First-principles data

PBEsol run on Zn2HgSTe2 (Imm2, no. 44), cell parameters taken from Cd2HgSTe2 (remark: without LO-TO splitting) finished: top optical phonon = 202 cm⁻¹
r2SCAN run on Sn2Si7C (R3m, no. 160) (remark: without LO-TO splitting) finished: top optical phonon = 723 cm⁻¹